Simulation summary

crystal	space group	system	observed	theory	result
ZnMgSi2P4	#82	-	-	HSE06 hybrid DFT	calculated widest DOS gap near the Fermi level EF 2.014 eV; calculated electronic gap between occupied and empty levels 2.014 eV
NiMoP (110)	#62	film 9.2 angstroms in thickness	bulk NiMoP (Fe2P type, P-62m): band gap 0 eV (a metal, no gap)	HSE06 hybrid DFT	calculated electronic band gap 0.0 eV
G-phase Al12Mn	-	-	-	optB88-vdW	average DOS within approximately ±0.4 eV of the Fermi level 0.303 states/eV per atom
Sc4NS (010)	#12	film 10.0 angstroms in thickness	-	r2SCAN meta-GGA	mean distance to the closest neighbouring atom 2.227 Å; extent of the slab's atomic coordinates along the surface normal 8.988 Å; shortest interatomic distance d_min 1.983 Å